## Ag<sub>2</sub>BeS<sub>2</sub>SnTe<sub>2</sub> (space group No. 5)
BEEF-vdW results
volume per atom: 26.8 Å³ per atom

## Au<sub>2</sub>InMg<sub>3</sub> (space group No. 123)
HSE06 hybrid DFT results
N(E) within ~0.2 eV of E<sub>F</sub>: 0.289 states/eV per atom